Calculated properties

Crystal, Case, Method, Remark, E_seg relative to a substitutional site in bulk Al3Sc (negative if bound) [eV]
Ag substituting for Sc at the Σ5 (210)[001] symmetric tilt grain boundary in L1_2-Al3Sc, "replacing Sc at the most compressed boundary site, coverage of one solute atom per 1.12 nm²", r²SCAN, not checked against measurements; the solute relaxes over 1 Å off that site, -1.06